Computed values

[rev-vdW-DF2//r²SCAN+rVV10] alpha-cristobalite SiO₂ (101) surface, single silanol coverage 4.9 /nm², reaction O-Cu(acac)* + H2 → O-CuH* + Hacac (co-reactant's ligand exchange; following O-H* + Cu(acac)2 → O-Cu(acac)* + Hacac; the grafted Cu is bonded to one O of the surface), surface supercell of 1.63 nm² (remark: r2SCAN+rVV10 missed its lab check on barriers): activation barrier (from the adsorbed state) = 1.06 eV, transition-state energy (relative to the separated reactants) = 1.09 eV, reverse barrier (from the adsorbed products) = 0.62 eV, overall barrier (largest rise from any state to a later one, desorption included) = 1.43 eV